| Formula | Symmetry | Case | Functional | Remark | Result |
|---|---|---|---|---|---|
| tetragonal PdSe (palladium(II) selenide) | P4_2/mmc, no. 131 | - | PBEsol | - | N(E) within ~0.2 eV of EF 0.353 states/eV per atom; mean carrier speed at the Fermi energy 2.448 10⁵ m/s; arithmetic mean of the Voigt and Reuss shear moduli 11.92 GPa; polycrystalline Young's modulus (Hill) 34.24 GPa; C11 112.8 GPa; C12 51.64 GPa |
| MnV | P-6m2 | - | PBEsol | - | N(E) within ~0.2 eV of EF 1.694 states/eV per atom; mean carrier speed at the Fermi energy 2.633 10⁵ m/s; spin polarization near EF -5.36 %; max. atomic spin moment ms 1.275 μ_B |
| MgCdZn2O4 | P4mm | on the lattice of MgCdSn2O4 | LDA | - | N(E) within ~0.2 eV of EF 0.097 states/eV per atom |
| orthorhombic Ag2La | Imma, no. 74 | biaxially strained by +3% in the (010) plane, cell otherwise fixed | PBEsol | - | N(E) within ~0.2 eV of EF 0.900 states/eV per atom; strain-induced change in total energy 22.37 meV atom⁻¹; mean in-plane stress σ∥ (positive = tensile) 4.745 GPa |
| orthorhombic ZnNiMg | Imma, no. 74 | under 3 GPa pressure | PBEsol | - | N(E) within ~0.2 eV of EF 0.427 states/eV per atom |
| CuRu3Al2 | P-3m1 | on the lattice of NbRu3Al2 | PBEsol | - | N(E) within ~0.2 eV of EF 1.239 states/eV per atom |
| cubic Mn2IrFe | Fm-3m, no. 225 | uniaxially strained by +1% along [001] | MS2 | - | N(E) within ~0.2 eV of EF 0.599 states/eV per atom; mean carrier speed at the Fermi energy 3.852 10⁵ m/s; spin polarization near EF 83.90 %; max. atomic spin moment ms 3.248 μ_B |
| monoclinic ordered W0.5Mo0.5 | P2_1/m, no. 11 | - | revPBE | - | N(E) within ~0.2 eV of EF 0.510 states/eV per atom; mean carrier speed at the Fermi energy 7.394 10⁵ m/s |
| Ta2Nb2MoC5 | Imm2 | - | PBE | - | N(E) within ~0.2 eV of EF 0.429 states/eV per atom |
| orthorhombic NiRu3 | Cmc2_1, no. 36 | uniaxially strained by -1% along [001] | r2SCAN+rVV10 | - | N(E) within ~0.2 eV of EF 1.024 states/eV per atom |
| tetragonal Fe4Mn | I4/mmm, no. 139 | - | LDA (VWN) | doubtful | N(E) within ~0.2 eV of EF 1.134 states/eV per atom; spin polarization near EF -1.27 %; max. atomic spin moment ms 2.264 μ_B |
| orthorhombic ordered Mg0.5Cd0.5ScV | Cmmm, no. 65 | ε_biax = +2.4% in the (001) plane | PBEsol | doubtful | N(E) within ~0.2 eV of EF 0.596 states/eV per atom |
| monoclinic NiPtGeSi | P2_1/m, no. 11 | +4.5% [001]/[010] shear strain | PBE | - | N(E) within ~0.2 eV of EF 0.373 states/eV per atom; strain-induced change in total energy 5.456 meV atom⁻¹; τ 2.601 GPa |
| L21 Ni2MnGe | - | - | PBEsol | - | N(E) within ~0.2 eV of EF 0.666 states/eV per atom; mean carrier speed at the Fermi energy 4.046 10⁵ m/s; spin polarization near EF -26.15 %; max. atomic spin moment ms 3.331 μ_B |
| rock-salt tantalum carbide | - | - | LDA (VWN) | - | N(E) within ~0.2 eV of EF 0.324 states/eV per atom; mean carrier speed at the Fermi energy 9.339 10⁵ m/s |
| cubic LuS (lutetium monosulfide) | F-43m, no. 216 | - | WC | - | N(E) within ~0.2 eV of EF 0.507 states/eV per atom; mean carrier speed at the Fermi energy 5.888 10⁵ m/s |